DFT results

Crystal  Space group  Theory  Remark  Electron effective mass m* [m0]
Cd₃ZnMg₂Se₄Te₂  Cm, monoclinic  HISS  -  0.15
ordered In₀.₂₅Al₀.₇₅P₀.₇₅Sb₀.₂₅  Pmm2, orthorhombic  r²SCAN  -  0.30
TiSr₂GeO₆  Fm3̄m, cubic  r²SCAN  doubtful  1.65
MoKCs₂Br₃F₃  Fmm2, orthorhombic  r2SCAN+D3(BJ)-ATM  doubtful  1.17
PtSr₂H₄  I4/mmm, tetragonal  r²SCAN  -  0.39
Ba3Lu2S6  I4/mmm  HSE06  -  0.90
Al₃Sb₂As  Cm, monoclinic  HSE06  -  0.14
GaLaSe₂  Pmc2₁, orthorhombic  PBEsol  -  0.49
AgHgPO4  Pc  r2SCAN+D3(BJ)-ATM  -  0.52
HfMgO₃  R3̄, rhombohedral  MS0  -  2.11
SrLa2ZrO6  R-3  LDA  -  0.54
HfSc₂MgO₆  R3̄, rhombohedral  r²SCAN  doubtful  3.00
In3Al2P4As  R3m  optB88-vdW  -  0.10
KBaAs  F-43m  r2SCAN-L  -  0.25
ScYF₆  Fm3̄m, cubic  r²SCAN  doubtful  2.11
ZnAlAsS  R3m  PBEsol  -  0.16